Calculated properties

compound  symmetry  theory  result
triclinic AlPOSe3  P1, no. 1  r2SCAN+D3(BJ)  wavenumber of the lowest-lying optical phonon at the Brillouin zone centre (negative if imaginary) 58.65 cm-1; one-third of the trace of the high-frequency dielectric tensor 4.928; long-wavelength index of refraction (isotropic average) 2.220
rhombohedral In5NP3As  R3m, no. 160  MACE-MPA-0 (machine-learned potential)  wavenumber of the lowest-lying optical phonon at the Brillouin zone centre (negative if imaginary) 34.56 cm-1